Simulation summary

4H-silicon carbide, N_i–O_i pair, 4H polytype, charge +2, spin 1/2, about Cs symmetry, nucleus: Si with 4 C at 1.86 to 1.97 Å, 2.81 Å from the atom with the most spin, mean of 2 alike by PBEsol on HSE06 geometries (remark: the isotropic part lacks core polarization) -> isotropic ²⁹Si hyperfine coupling a -40.0 MHz, axial ²⁹Si hyperfine coupling b (A∥ = a + 2b) -7.57 MHz